Sr2ScAlSe5 (Cmc21), (010) surface, ending in half a plane of Se over Se, from the bulk band edges by DFT-HSE06 -> conduction band minimum below the vacuum level 4.18 eV
monoclinic Ba5CaTe6(0 1 0) slab (C2/m), terminated by 2 Ba, with 2 Te beneath, from the bulk band edges by r2SCAN+rVV10 -> conduction band minimum below the vacuum level 2.46 eV
BaSrTeSe (R3m), (10-14) surface, ending in SrTe over BaSe, from the bulk band edges by r2SCAN+rVV10 -> conduction band minimum below the vacuum level 2.54 eV
rhombohedral LaFeO3 (R-3c), (10-14) surface, ending in O over LaFeO, from the bulk band edges by DFT-HSE06 -> conduction band minimum below the vacuum level 2.79 eV
BaAg2SnS4 (I222), (001) surface, ending in Ag over 2 S, from the bulk band edges by DFT-r2SCAN -> conduction band minimum below the vacuum level 4.00 eV
tetragonal ordered CdSn0.5Ge0.5P2(1 1 0) slab (I-4), CdGeP2-terminated, with P beneath, from the bulk band edges by DFT-r2SCAN -> conduction band minimum below the vacuum level 4.43 eV
monoclinic ordered Mg0.25Zn0.75F2(1 0 0) slab (Cm), F-terminated, with Zn and F beneath, from the bulk band edges by DFT-r2SCAN -> conduction band minimum below the vacuum level 3.58 eV
GaAsO4 (C2221), (110) surface, ending in GaO over O, from the bulk band edges by DFT-HSE06 -> conduction band minimum below the vacuum level 4.59 eV